Computed values

Compound; System; Theory; Remark; Lower limit of log10 of the uptake rate on TiN(100) over that on Si3N4 (150 °C); Lower limit of log10 of the uptake rate on TiN(100) over that on Si3N4 (250 °C); Lower limit of log10 of the uptake rate on TiN(100) over that on Si3N4 (350 °C); Upper limit of log10 of the uptake rate on TiN(100) over that on Si3N4 (150 °C); Upper limit of log10 of the uptake rate on TiN(100) over that on Si3N4 (250 °C); Upper limit of log10 of the uptake rate on TiN(100) over that on Si3N4 (350 °C)
uncovered TiN(100) vs. amorphous Si3N4 functionalized with NH2 at 4.3/nm² and NH at 4.3/nm²; "initial uptake of tricarbonyl(trimethylenemethane)ruthenium after the inhibitor acetylacetone (enol) (100 Pa; a layer with a one-molecule gap in each cell wherever it stays), precursor at 10 Pa"; transition-state theory on r2SCAN+rVV10 (no better than guessing on published processes); "this method missed its lab check on sticking probabilities; first steps on ideal surfaces, not a film's selectivity; one patch of a glass that a learned potential made; the limits are for a further step that takes 1 s or no time; the slab has a lower form; this approach missed its lab check on selectivity; uptake on TiN(100) may be too low"; -20.2; -16.7; -14.4; -16.2; -11.7; -10.2